Calculated properties

According to DFT (PBEsol), the band of the Mo-F stretch of F bonded to Mo (2 modes per cell) at the reacting site before the step O-MoF5* + H2O → O-MoF4(OH)* + HF (earlier: MoF6 binds at O-H and loses F as HF) on hydroxylated alpha-Al2O3 (0001) carrying 15.3 × 10¹⁴ bridging OH/cm² (1.4 nm² cell) (remark: such values missed their lab check in r2SCAN+rVV10) has a harmonic freq. (intensity-weighted avg.) of 679 cm^-1.

According to rev-vdW-DF2, the band of the symmetric stretch of H bonded to two Ga (mixed with the antisymmetric stretch of H bonded to two Ga; one mode per cell) at the reacting site after the step H2(g) → H* + H* (at an adatom and the nearest rest atom (bare Ga and bare Ga)) on clean GaN(0001)-2×2 with Ga adatoms (1.0 nm² cell) (remark: the product may have lower forms) has a harmonic normal-mode frequency of 941 cm^-1.